[PBE] CdMnO₂ in Cm, No. 8: mean separation ⟨d⟩ between manganese and its 4 closest neighbors = 2.058 Å
[PBE] La₂CaSnO₆ in R3̄, No. 148, Sb substituting for Sn (Sb_Sn), on 1 of 4 sublattice sites: unit-cell parameter a = 6.027 Å, unit cell dimension c = 14.46 Å, average nearest-neighbor distance at the 6-coordinate dopant site = 2.147 Å, change in cell volume per atom = 1.095 %
[PBEsol] platinous sulfide, slab cut parallel to the (101) plane, thickness ~9 Å, Se replacing the outermost S atoms: ⟨d_NN⟩ = 2.282 Å, thickness between the outermost atoms = 7.869 Å, nearest-neighbour distance from a substitution site to the rest of the slab = 2.362 Å
[PBE+rVV10L] WPtS3Te in P3m1, neutral Pt interstitial, 24-atom cell: density of states within about 0.4 eV of the Fermi energy = 0.416 states/eV per atom
[PET-MAD-S 1.6 (machine-learned potential)] hcp gold, (0001) facet, thickness t = 7.3 Å: surface energy per unit area = 0.74 J m-2; vs observed: Au (fcc, Fm-3m): mean surface energy = 1.4 J/m²
[PBE+D3(BJ)] niobium(IV) selenide in P6₃/mmc, No. 194: formation energy = -0.87 eV atom⁻¹
[r2SCAN] Mn₂RuPtP₂ in Pmn2₁, No. 31, (100) facet, thickness t = 7.3 Å: work function = 4.82 eV
[MACE-MPA-0 (machine-learned potential)] Rb2Sn2O3 in R-3m, neutral O vacancy, 28-atom cell, from the pure elements: formation energy E_f = 3.97 eV
[rev-vdW-DF2] tetragonal bismuth(III) oxybromide in P4/nmm, No. 129, neutral Bi-site vacancy (V_Bi), 24-atom simulation cell, with respect to the elemental phases: formation energy E_f = 6.77 eV
[r2SCAN+rVV10] W₄S₃O₅ in Cm, No. 8, two-dimensional (2D) nanosheet, 1L: CBM effective mass = 0.37 m₀
[PBEsol] ordered CoGe₀.₄Si₀.₆ in C2/m, No. 12: density of states within about 0.2 eV of the Fermi energy = 0.562 states/eV per atom, degree of spin polarisation around E_F = -1.73 %, highest spin magnetic moment among all atomic sites = 0.556 Bohr magnetons
[HSE03] hexagonal trilithium phosphide, Si substituting for P (Si_P), doped at 1 in 18, biaxially strained by +2% in the (0001) plane (remark: doubtful): total spin magnetic moment of the cell = 1 Bohr magnetons
[PBE] ScInAl₂O₆ in R3, No. 146, Zn substituting for Sc (Zn_Sc), on 1 of 4 sublattice sites: unit-cell parameter a = 5.144 Å, unit cell dimension c = 13.44 Å, average nearest-neighbor distance at the 6-coordinate dopant site = 2.149 Å, change in cell volume per atom = -0.362 %
[PET-OMat-S (machine-learned potential)] ordered Ge₀.₅Si₂Sn₀.₅C₂ in P3m1, No. 156, neutral Si-site vacancy (V_Si) (site 3 of 4), 30-atom simulation cell, with respect to the elemental phases: formation energy E_f = 5.94 eV
[PET-MAD-S 1.6 (machine-learned potential)] Ge₃C in P3m1, No. 156, neutral Ge-site vacancy (V_Ge) (site 4 of 6), supercell of 32 atoms, under carbon-rich conditions: formation energy E_f = 1.49 eV
[PBEsol] Cd₆S₅Te in P3m1, No. 156, Li substituting for Cd (Li_Cd) (site 4 of 6), x_Li = 16.7% (remark: doubtful): total spin magnetic moment of the cell = 0.435 Bohr magnetons, highest spin magnetic moment among all atomic sites = 0.206 Bohr magnetons
[HSEsol] ordered Hf₀.₅Ti₀.₅O₂ in P2₁/m, No. 11, (010) facet, thickness t = 7.3 Å (remark: doubtful: the cells may differ in a second way, such as a distortion that only some of them made, so their differences needn't come from the stated change): calculated E_g = 4.99 eV; vs observed: Hf0.5Ti0.5O2 (orthorhombic, Pbcn): optical gap = 3.42 eV (nanostructure, nanocrystalline sputtered film, allowed indirect transition, optical transmission)
[PET-MAD-S 1.6 (machine-learned potential)] Hf₂CSi in Pmn2₁, No. 31: modulus of rigidity (Hill average) = 90.59 GPa, aggregate Young's modulus Y (VRH) = 222.6 GPa, Poisson's ratio from the Hill-averaged bulk and shear moduli = 0.228, v_L (polycrystal) = 5.021 km/s, shear sound speed (polycrystalline) = 2.979 km/s, θ_D from elastic constants = 388.6 K
[PW91] InGa₂Al₃N₆ in P3m1, No. 156, Pb substituting for Al (Pb_Al) (site 1 of 3), on 1 of 9 sublattice sites: total spin magnetic moment of the cell = 0.950 Bohr magnetons, highest spin magnetic moment among all atomic sites = 0.188 Bohr magnetons
[PET-MAD-S 1.6 (machine-learned potential)] Pb₃Sn₃S₅Se in Cm, No. 8: formation energy = -0.57 eV atom⁻¹
[rev-vdW-DF2] Sn2Ge2SeTe3 in Pm, sheet, 2 layers: ⟨d_NN⟩ = 2.801 Å, thickness between the outermost atoms = 20.63 Å, average layer-to-layer distance = 11.88 Å
[LDA] Cs₂TiBrI₂Cl₃ in Cm, No. 8: calculated E_g = 0.56 eV
[MACE-MPA-0 (machine-learned potential)] ordered LiBr₀.₅Cl₀.₅ in P4/mmm, No. 123: atomic volume = 19.2 A^3/atom
[PBEsol] ordered Ba₀.₇₅Sr₀.₂₅SnO₃ in Pmm2, No. 25: formation energy = -2.31 eV atom⁻¹